Computed values

Compound; Symmetry; Case; Theory; ⁶⁹Ga nuclear quadrupole coupling eQV_zz/h [MHz]; Spin density integrated over the atom's Voronoi cell [electrons]
wurtzite GaN; P63mc; Si on N's site, charge 0, spin 1/2, about C1 symmetry, nucleus: Ga with 4 N at 1.93 to 1.95 Å, 4.99 Å from the atom with the most spin; r²SCAN on HSE06 geometries; -6.76; 0.007